Calculated properties

| compound | symmetry | system | functional | result |
|---|---|---|---|---|
| KLiTa₂O₆ | R32, #155 | - | DFT (PBE) | mean atomic volume 12.2 A^3/atom |
| MoSnSi | P3₂12, #153 | - | MACE-MPA-0 (machine-learned potential) | lowest optical phonon frequency at Γ (imaginary shown as negative) 73.75 1/cm |
| RbCuTiN2 | P-4m2 | +1.6% biaxial strain in the (110) plane | GW (G0W0@LDA) | theoretical smallest valence-to-conduction band gap at the same k-point 1.750 eV |
| TiTaAl₆ | Cmmm, #65 | +3% (010) biaxial strain | rev-vdW-DF2 | DOS within ~0.2 eV of EF 0.353 states/eV per atom |
| layered LiTiO2 | R-3m | - | PET-OMat-S (machine-learned potential) | mean atomic volume 9.2 A^3/atom |
| Zn₅S₄Se | I4̄m2, #119 | -1.2% (001) biaxial strain | r2SCAN meta-GGA | reciprocal of the direction-averaged inverse hole effective mass 0.407 m_0; elastic strain energy 1.772 meV/atom; average in-plane normal stress (+ tensile, − compressive) -0.518 GPa |
| B₂SbAs | P4̄m2, #115 | - | PET-OMat-S (machine-learned potential) | mean atomic volume 16.2 A^3/atom |
| hcp copper | - | +3% (112̄0) biaxial strain | r2SCAN meta-GGA | lowest optical phonon frequency at Γ (imaginary shown as negative) 81.34 1/cm |